Computed values

## bare Mo(110), inhibitor layer of trimethoxy(propyl)silane (bound by Si(nPr)(OMe)3 → SiC5H13O2* + CH2O* + ½ H2), 1.54 nm² cell
RPBE//r²SCAN+rVV10 results
remark: r2SCAN+rVV10 missed its lab check on layers' densities and losses; the first product reacted further
saturation coverage, until sites run out or further molecules gain over 1.5 eV less than the first: 1.3 molecules per nm²

## a-InGaZnO (In:Ga:Zn = 2:1:1), O atom (bonded to 1 In, 1 Ga and 2 Zn; 2.82 Å from the defect) at interstitial H (charge -1; as a hydroxyl; nearest metals Zn at 2.5 Å, Zn at 2.6 Å, Ga at 2.7 Å, In at 2.8 Å and Ga at 3.0 Å)
DFT-r2SCAN results
remark: not checked against measurements; a learned potential made the glass; the structure isn't a minimum in HSE06; metals trap two of the electrons, and in HSE06 such forms are almost never as stable as charge +1; includes a lasting rearrangement of the glass; without the cell's charged background, about 0.2 eV higher per unit of positive charge; with the core hole its sign may differ
initial-state contribution to the O 1s binding energy shift from the average over O atoms in the defect-free film: 0.23 eV
initial-state O 1s core-level binding energy shift relative to the same atom in the defect-free structure: -0.01 eV

## low-density amorphous InGaZnO4 (4.75 g/cm³), O atom (bonded to 2 Ga and 1 Zn at 1.88 to 1.97 Å), pristine structure from quench run 4
DFT-r2SCAN results
remark: such values missed their lab check; a learned potential made the glass
nuclear quadrupole coupling constant C_Q of ¹⁷O: 4.22 MHz
quadrupolar asymmetry parameter ηQ: 0.73

## HfO2 on Al2O3 (both amorphous), O atom (bonded to 4 Hf at 2.06 to 2.37 Å; 4.2 Å into the amorphous HfO2 from the interface) in a stack
DFT-HSE06 results
remark: one small model of the interface
IAO atomic charge of oxygen in the electronic ground state: -0.81 e

## splitting of a free FeOBr molecule into neutral FeO and Br fragments
r²SCAN-D4//ωB97X-D3(BJ) results
remark: not checked against measurements; the double hybrid and the other functionals disagree
dissociation energy at 0 K: 3.48 eV

## Si(100)-(2×1), with one H on each dimer atom, band of the rock of CH3 bonded to O (4 modes per cell) at the reacting site after the step Si-H* + Si(nPr)(OMe)3 → Si-Si(nPr)(OMe)2* + MeOH, 1.2 nm² cell
DFT-PBEsol results
remark: not checked against measurements; the product may have lower forms; rough, from few k-points
IIR per cell (in-plane, x + y): 230 km/mol

## the reaction SiO* → O* + Si* on Al/Ni-terminated NiAl(110)
r²SCAN+rVV10//rev-vdW-DF2 results
remark: the same calculation in rev-vdW-DF2 missed its lab check
forward barrier Ea,fwd, referenced to the adsorbed reactant: 0.58 eV
energy of the activated complex relative to the reactant in the gas phase: -2.04 eV

## silicon carbodiimide nitride in Aea2, no. 41, aluminum atom occupying a silicon lattice site
DD-RSH-CAM results
remark: a lower state may be missing; this method missed its lab check
charge-state transition level (+1/0) referenced to the VBM: 0.88 eV
donor ionization energy (+1/0): 6.59 eV
acceptor ionization energy (0/-1): 1.56 eV
charge-state transition level (0/-1) under the CBM: 5.91 eV

## Cr on Se's site in free-standing monolayer 2H-MoSe2
dielectric-dependent range-separated hybrid r²SCAN results
remark: such values missed their lab check
charge-state transition level (+1/0) referenced to the VBM: 0.62 eV
donor ionization energy (+1/0): 1.81 eV
position of the +1/0 defect transition level relative to E_vac: -5.36 eV
acceptor ionization energy (0/-1): 1.49 eV
charge-state transition level (0/-1) under the CBM: 0.95 eV
position of the 0/-1 defect transition level relative to E_vac: -4.50 eV

## α-cristobalite SiO2(101) with 4.9 single silanols per nm², band of the O-H stretch of hydrogen-bonded OH bonded to Si (the higher in wavenumber of 2 such; one mode per cell) at the reacting site after the step O-H* + SiPh(OMe)3 → O-SiPh(OMe)2* + MeOH, 1.6 nm² cell
DFT-PBEsol results
remark: such values missed their lab check in r2SCAN+rVV10; the product may have lower forms
wave number (harmonic): 3334 cm-1

## Al0.83Sc0.17N (wurtzite), La content 16.7% of cation sites, stress-free, single Al32Sc8La8N48 special quasirandom structure, collective polarization reversal through the hexagonal-BN-like intermediate
DFT-PBEsol results
remark: not checked against measurements
ferroelectric switching barrier: 173.8 meV per formula unit
energy of the polarization-reversed state with respect to the starting state, for a fixed dopant arrangement: -19.8 meV per formula unit
half the switched polarization along c: 107.2 μC cm⁻²

## t-ZrO2:Mg (P42/nmc) with 3.12% Mg on the cation sublattice and 1.56% charge-compensating V_O on the O sublattice, epitaxially strained to the (111) plane of the polar phase at +3% biaxial strain, in its own lowest-energy orientation, single Zr31MgO63 SQS
r²SCAN+rVV10 results
remark: this method missed its lab check; the tetragonal cell is distorted, and is tetragonal only on average
tr(ε^S)/3 (static, relative): 32.9
zero-frequency out-of-plane permittivity, strain-clamped, with the fourfold axis roughly 55° from the film normal: 25.3
lowest principal static dielectric constant at constant strain: 20.0
intermediate principal clamped static permittivity ε^S: 30.2
ε_max^S (static, largest principal value): 48.4

## polar orthorhombic (Pca21) Hf0.5Zr0.5O2 with Al on 3.12% of the cation sites, Sc on 3.12% of the cation sites and compensating vacancies on 1.56% of the O sites, stress-free, one quasi-random Hf15Zr15AlScO63 cell, single domain, axis 1 the long one and 3 along the polarization as counted from fluorite
r²SCAN+rVV10 results
remark: not checked against measurements
C44: 84 GPa
C55: 79 GPa
C66: 117 GPa

## free pair of neutral beryllium and tungsten atoms, lowest electronic state found, unrestricted calculation
scalar-relativistic r²SCAN results
mean-square total spin ⟨S²⟩ at a distance of 1 Å: 2.09
mean-square total spin ⟨S²⟩ at a distance of 1.1 Å: 2.13
mean-square total spin ⟨S²⟩ at a distance of 1.2 Å: 2.20
mean-square total spin ⟨S²⟩ at a distance of 1.3 Å: 2.13
mean-square total spin ⟨S²⟩ at a distance of 1.4 Å: 2.15
mean-square total spin ⟨S²⟩ at a distance of 1.5 Å: 2.14

## amorphous indium zinc oxide with an atomic In:Zn ratio of 1:3, O atom (neighbours Zn at 1.98 Å (which has 4 O), Zn at 2.00 Å (4 O), Zn at 2.06 Å (4 O), Zn at 2.09 Å (4 O)), non-defective cell, melt-quench realization 1, spectrum broadened by 1 eV, photon energies calibrated using the experimental ZnO peak
LAK with a full core hole on r²SCAN geometries results
remark: not checked against measurements; a learned potential made the glass
O K-edge XANES peak height (absolute cross section, peak 1 of 3): 1.14 Mb
oxygen K-edge photoabsorption cross section at peak 2 of 3: 0.57 Mb
O K-edge XANES peak cross-section (peak 3 of 3): 0.40 Mb

## Σ17 symmetric tilt CSL boundary with GB plane (223) and rotation axis [1-10] in fcc Ir
DFT-r2SCAN results
minimum Ir–Ir separation: 2.59 Å

## outward O diffusion at RhAl(110) (Al/Rh termination), adsorbate density 5.3 O nm⁻² (4/cell), subsurface-to-surface path of the weakest-bound atom between its lowest-energy sites, initial depth up to 2.15 Å, remaining adsorbates on the surface
rev-vdW-DF2 results
remark: not checked against measurements
overall activation barrier Ea (not ZPE-corrected): 0.13 eV
change in the energy barrier on including zero-point energy: -0.02 eV
kinetic prefactor (300 °C): 5.9e+12 s⁻¹

## m-hafnia, pair made of the hydrogen interstitial and the hydrogen interstitial, charge +1, spin 1/2, about C1 symmetry, nucleus: Hf with 7 O at 2.05 to 2.26 Å, 5.64 Å from the atom with the most spin
DFT-HSE06 results
remark: this charge is never the stable one
local spin population from Voronoi analysis: 0.009 electrons
Nd↑ − Nd↓ in the atom's PAW sphere: 0.008 electrons

## gaseous ZrPhCl3, name: trichloro(phenyl)zirconium
r²SCAN-D4//ωB97X-D3(BJ) results
remark: not checked against measurements
vertical ionization energy: 9.31 eV
AIE: 8.65 eV
EA_vert: 1.11 eV
electron affinity E(optimized neutral) − E(optimized anion): 1.39 eV
anion VDE: 1.78 eV

## Rh_i in a-SiCN:H ([H] = 39 at.%), charge state q = -1, electron chemical potential at midgap, average over the cells' most stable sites
DFT-r2SCAN results
remark: not checked against measurements; the glass is a bond-switching model
heat of solution relative to bulk Rh: 1.59 eV
solution energy (atomic Rh reference): -3.81 eV

## gaseous VI3, name: vanadium triiodide
B2GP-PLYP-D3(BJ)//ωB97X-D3(BJ) results
remark: not checked against measurements; an electronic state is unsure; probably a little low, as the bonds to iodine come out too short
EA_vert: 2.85 eV

## the transition state of the gas-phase ligand exchange MoF6 + AlH3 → MoHF5 + AlH2F, singlet path, step 1 of 2
ωB97X-D3(BJ) results
r_Al–F (bond formed during the reaction): 2.02 Å
Mayer bond order of the Al–F bond formed in the reaction: 0.26

## wz-GaN:Zn,Si with 16.7% Zn and 16.7% Si as percentages of all cation sites, fully relaxed Ga32Zn8Si8N48 supercell, one special quasi-random structure
DFT (LDA) results
remark: not checked against measurements
lattice constant a: 3.124 Å
unit-cell dimension along the c axis: 5.094 Å

## HF adsorbed on bare Ge(111), with adatoms and rest atoms (2×2), coverage 0.60 per nm², intact
ωB97M-V//r²SCAN+rVV10 results
remark: the same calculation in r2SCAN+rVV10 missed its lab check
adsorption energy, negative when adsorption is favourable: -0.29 eV